First-principles data

With DFT-PBE, we obtain for a neutral O vacancy (next to 1 Hf and 1 Zr) in Ba₂ZrHfO₆ in P4/mmm, #123 (30-atom host supercell) a mean outward shift of the defect site's first shell of neighbours of 0.012 Å and a largest shift of a host atom of 0.031 Å.

Calculations on a neutral interstitial H atom in hexagonal TaB₂ (24-site supercell, μ_Ta at the Ta-rich limit) with r²SCAN+rVV10 (remark: doubtful: it includes the strain energy of another functional's geometry) yield a formation energy of 2.69 eV.

Calculations on In2PBi in R3m with DFT-PBE yield a density of states within about 0.2 eV of the Fermi level of 0.174 states/eV per atom and a mean Fermi velocity of 3.607 10⁵ m/s.

Calculations on a neutral Cr vacancy in C15 NbCr₂ in Fd3̄m, #227 (24-site supercell, μ_Cr at the Cr-rich limit) with PET-OMat-S (machine-learned potential) yield a formation energy of 2.57 eV.